r2SCAN meta-GGA run on 10H-ZnS in P63mc finished: highest phonon frequency = 342 cm-1, mean phonon frequency = 214 cm-1, Debye temperature of the mean phonon frequency = 411 K, widest phonon gap = 64 cm-1, zero point energy = 39.8 meV/atom, isochoric specific heat at 298 K = 0.461 J/(g K) [observed: ZnS (phase not stated): Debye temperature 325 K (high-temperature limit)]